Computed values

- B2 NiBe, (2 1 0)-oriented surface, without spin polarization: GGA-PBE work function φ 4.7 eV
- CoB [Cmcm], (111) surface, no spin: r²SCAN work function φ 5.3 eV
- PtCu [Pm-3m], (1 1 0)-oriented surface: r²SCAN work function φ 5.3 eV
- LaRhH [Cmcm], (0 0 1)-oriented surface: r²SCAN+rVV10 work function φ 2.5 eV
- CsCl-type ScRu, (1 1 0)-oriented surface: GGA-PBE work function φ 4.1 eV
- BaPb3 [Pm-3m], (1 1 0)-oriented surface: GGA-PBE work function φ 3.2 eV
- Hf2TaSe2S4 [R-3m], (0001)-oriented surface: r²SCAN work function φ 5.5 eV
- AcPd2Al [R-3m], (10-14)-oriented surface: r²SCAN work function φ 3.2 eV
- Dy2NiSi2 [Immm], (013) surface: r²SCAN work function φ 3.8 eV
- Ba2IrPt [P-3m1], (10-10) surface: r²SCAN work function φ 1.8 eV
- PrAg2Ge2 [I4/mmm], (1 1 2)-oriented surface: r²SCAN work function φ 4.2 eV
- Au3InBi [P-3m1], (0001)-oriented surface: r²SCAN+rVV10 work function φ 4.1 eV
- Li2PtAl [F-43m], (1 1 0)-oriented surface: GGA-PBE work function φ 3.9 eV
- δ-YH2, (1 1 1)-oriented surface: r²SCAN+rVV10 work function φ 2.9 eV
- BaLuCu4 [P6/mmm], (0001) surface: r²SCAN work function φ 1.9 eV
- Sm2RhSi2 [C2/m], (2 0 -1)-oriented surface: r²SCAN work function φ 2.6 eV
- ScPd [Pm-3m], (1 1 0)-oriented surface: r²SCAN+rVV10 work function φ 3.7 eV
- YRe2 [Fd-3m], (1 1 0)-oriented surface: GGA-PBE work function φ 3.8 eV
- ZrPd2 [I4/mmm], (103) surface: r²SCAN work function φ 4.0 eV
- ScZrTe4 [P2/m], (0 0 1)-oriented surface: GGA-PBE work function φ 5.4 eV
- purple plague (AuAl2) [Fm-3m], (110) surface: GGA-PBE work function φ 4.5 eV
- CoBe [Pm-3m], (110) surface, no spin: GGA-PBE work function φ 5.0 eV
- LiPdH [P4/mmm], (110) surface: r²SCAN work function φ 4.0 eV
- BaIr2Sn2 [I4/mmm], (0 0 1)-oriented surface: r²SCAN work function φ 1.8 eV
- PtBe2 [Fd-3m], (2 1 1)-oriented surface: GGA-PBE work function φ 4.6 eV
- AcRu2B2 [Fddd], (1 1 1)-oriented surface: r²SCAN work function φ 2.6 eV
- Ir3Si [I4/mcm], (1 0 3)-oriented surface: r²SCAN work function φ 5.0 eV
- CsSr4Pt2Ag2 [Immm], (0 0 1)-oriented surface, alt. termination: GGA-PBE work function φ 2.0 eV
- Ra3ScPo2S3 [P6_3/mcm], (21-30)-oriented surface: r²SCAN+rVV10 work function φ 2.4 eV
- PdTl [Pm-3m], (211) surface: r²SCAN+rVV10 work function φ 4.2 eV
- CeRh [Pm-3m], (1 1 0)-oriented surface: GGA-PBE work function φ 2.8 eV
- Pd5GaP [P4/mmm], (101) surface: r²SCAN work function φ 4.5 eV